| crystal | space group | system | method | computed E_g [eV] |
|---|---|---|---|---|
| NaAgCl2 | P-3m1 | - | DFT-PBE | 1.62 |
| hexagonal AgRu3Si2 | P6/mmm | - | SCAN | 0.00 |
| WC-type TaC | P-6m2 | - | PW91 | 0.00 |
| monoclinic ordered CuAlSe1.5Te0.5 | C2 | +1.6% axial strain in the [100] direction | DFT (LDA) | 0.64 |
| monoclinic ordered W0.75Mo0.25Se0.5Te1.5 | Pm | under biaxial strain of +1% in the (001) plane, other dimensions fixed | PBE+D3(BJ) | 0.00 |
| trigonal Si2SeCTe5 | P3m1 | P = 4 GPa | DFT-r2SCAN | 0.00 |
| Li6ZnO4 | P42/nmc | +1.5% biaxial strain in the (001) plane, other dimensions held | HSE06@PBE | 5.13 |
| orthorhombic Hf2ZrVO8 | Pmm2 | lattice parameters set to Hf2ZrNbO8 values | DFT-PBE | 0.00 |